| crystal | symmetry | case | method | remark | result | experimental value |
|---|---|---|---|---|---|---|
| ordered Si0.5Ge0.5 | Imm2 | -0.75% (100) biaxial strain | HSE06@PBE | - | calculated bandgap energy 1.0 eV | Si0.5Ge0.5 (alloy, amorphous): optical gap 1.43 eV (film, hydrogenated a-Si,Ge:H, about 50 at.% Ge, magnetron sputtered, Tauc plot) |
| cubic calcium titanium trioxide | - | - | DFT-LDA | doubtful | directionally averaged hole effective mass (harmonic mean) 1.105 m0 | - |
| C2 Ti3 | R3m | - | DFT (PBE) | - | ΔE_f -0.8 eV atom⁻¹ | - |
| Ba2 Bi2 Te5 | P-3m1 | - | DFT-LDA | - | calculated bandgap energy 0.0 eV | - |